DFT results

When Na<sub>2</sub>PmAcSe<sub>4</sub> in P2/m is calculated with r2SCAN+rVV10, the mean Bader basin volume (Na) is 9.9 Å³, the mean Bader basin volume (Pm) is 19.6 Å³, the mean Bader basin volume (Ac) is 25.1 Å³ and the mean Bader basin volume (Se) is 40.4 Å³.

We ran DFT-r2SCAN on MgTiN<sub>2</sub> in Pnma and found that its mean Bader basin volume (Mg) is 4.8 Å³, its mean Bader basin volume (Ti) is 8.0 Å³ and its mean Bader basin volume (N) is 16.5 Å³.

When V<sub>5</sub>W<sub>3</sub>O<sub>20</sub> in P-1 is calculated with r2SCAN+U, the mean Bader basin volume (V) is 7.1 Å³, the mean Bader basin volume (W) is 9.1 Å³ and the mean Bader basin volume (O) is 14.2 Å³.

We ran DFT-r2SCAN on HfIr<sub>4</sub>Zn<sub>2</sub>Ga in P4/mmm and found that its mean Bader basin volume (Hf) is 11.1 Å³, its mean Bader basin volume (Ir) is 18.7 Å³, its mean Bader basin volume (Zn) is 10.0 Å³ and its mean Bader basin volume (Ga) is 10.0 Å³.

We ran DFT-r2SCAN on TlAgBe2Cl6 in C2/c and found that its mean Bader basin volume (Tl) is 30.5 Å³, its mean Bader basin volume (Ag) is 20.1 Å³, its mean Bader basin volume (Be) is 1.9 Å³ and its mean Bader basin volume (Cl) is 29.6 Å³.

We ran DFT-r2SCAN on MgPdAl<sub>2</sub> in Pnma and found that its mean Bader basin volume (Mg) is 6.4 Å³, its mean Bader basin volume (Pd) is 35.6 Å³ and its mean Bader basin volume (Al) is 13.2 Å³.

When K<sub>3</sub>TlSc<sub>2</sub>O<sub>6</sub> in C2/m is calculated with DFT-r2SCAN, the mean Bader basin volume (K) is 17.1 Å³, the mean Bader basin volume (Tl) is 16.3 Å³, the mean Bader basin volume (Sc) is 8.6 Å³ and the mean Bader basin volume (O) is 14.5 Å³.

We ran DFT-r2SCAN on GdAu<sub>2</sub>(SO<sub>4</sub>)<sub>4</sub> in C2/m and found that its mean Bader basin volume (Gd) is 14.7 Å³, its mean Bader basin volume (Au) is 20.2 Å³, its mean Bader basin volume (S) is 3.5 Å³ and its mean Bader basin volume (O) is 14.6 Å³.

We ran DFT-r2SCAN on FeZn<sub>4</sub> in I4/m and found that its mean Bader basin volume (Fe) is 13.2 Å³ and its mean Bader basin volume (Zn) is 13.4 Å³.

We ran DFT-r2SCAN on TiNbGe in P4/nmm and found that its mean Bader basin volume (Ti) is 11.8 Å³, its mean Bader basin volume (Nb) is 16.6 Å³ and its mean Bader basin volume (Ge) is 20.8 Å³.

When SrFe<sub>2</sub>Rh<sub>3</sub> in P6/mmm is calculated with DFT-r2SCAN, the mean Bader basin volume (Sr) is 17.4 Å³, the mean Bader basin volume (Fe) is 12.5 Å³ and the mean Bader basin volume (Rh) is 20.4 Å³.

When Ca<sub>2</sub>MgPd<sub>3</sub> in R-3m is calculated with DFT-r2SCAN, the mean Bader basin volume (Ca) is 14.2 Å³, the mean Bader basin volume (Mg) is 6.7 Å³ and the mean Bader basin volume (Pd) is 27.6 Å³.

We ran DFT-r2SCAN on Y<sub>2</sub>Pd<sub>3</sub>GaSn<sub>4</sub> in P-4m2 and found that its mean Bader basin volume (Y) is 17.5 Å³, its mean Bader basin volume (Pd) is 23.1 Å³, its mean Bader basin volume (Ga) is 18.2 Å³ and its mean Bader basin volume (Sn) is 23.3 Å³.

We ran DFT-r2SCAN on Zr<sub>12</sub>Co<sub>6</sub>In in Im-3 and found that its mean Bader basin volume (Zr) is 18.0 Å³, its mean Bader basin volume (Co) is 19.6 Å³ and its mean Bader basin volume (In) is 31.9 Å³.

When BaMnRuO<sub>6</sub> in P312 is calculated with r2SCAN+U, the mean Bader basin volume (Ba) is 25.4 Å³, the mean Bader basin volume (Mn) is 6.7 Å³, the mean Bader basin volume (Ru) is 9.5 Å³ and the mean Bader basin volume (O) is 14.4 Å³.

We ran DFT-r2SCAN on La<sub>4</sub>PdPt<sub>3</sub> in Pmm2 and found that its mean Bader basin volume (La) is 22.1 Å³, its mean Bader basin volume (Pd) is 26.9 Å³ and its mean Bader basin volume (Pt) is 29.2 Å³.

We ran DFT-r2SCAN on CaAu<sub>2</sub>Zn<sub>10</sub> in Fmmm and found that its mean Bader basin volume (Ca) is 14.0 Å³, its mean Bader basin volume (Au) is 21.3 Å³ and its mean Bader basin volume (Zn) is 15.5 Å³.

We ran DFT-r2SCAN on alpha′-Eu<sub>2</sub>SiO<sub>4</sub> and found that its mean Bader basin volume (Eu) is 17.8 Å³, its mean Bader basin volume (Si) is 2.7 Å³ and its mean Bader basin volume (O) is 14.4 Å³.

When Ba2CdAmO6 in Fm-3m is calculated with DFT-r2SCAN, the mean Bader basin volume (Ba) is 23.9 Å³, the mean Bader basin volume (Cd) is 13.1 Å³, the mean Bader basin volume (Am) is 13.1 Å³ and the mean Bader basin volume (O) is 14.0 Å³.

When K6NiSi2O8 in P-1 is calculated with r2SCAN+U, the mean Bader basin volume (K) is 19.7 Å³, the mean Bader basin volume (Ni) is 13.9 Å³, the mean Bader basin volume (Si) is 2.9 Å³ and the mean Bader basin volume (O) is 17.9 Å³.

We ran DFT-r2SCAN on CeAl2 in Fd-3m and found that its mean Bader basin volume (Ce) is 22.5 Å³ and its mean Bader basin volume (Al) is 20.6 Å³.

We ran DFT-r2SCAN on La<sub>5</sub>Ag<sub>4</sub>In in P4/mmm and found that its mean Bader basin volume (La) is 25.3 Å³, its mean Bader basin volume (Ag) is 30.6 Å³ and its mean Bader basin volume (In) is 35.2 Å³.

When KTl<sub>2</sub>I<sub>3</sub> in Immm is calculated with r2SCAN+rVV10, the mean Bader basin volume (K) is 22.7 Å³, the mean Bader basin volume (Tl) is 34.0 Å³ and the mean Bader basin volume (I) is 54.5 Å³.

When Ag<sub>4</sub>Au<sub>4</sub>In in I4/mmm is calculated with DFT-r2SCAN, the mean Bader basin volume (Ag) is 16.5 Å³, the mean Bader basin volume (Au) is 19.4 Å³ and the mean Bader basin volume (In) is 16.6 Å³.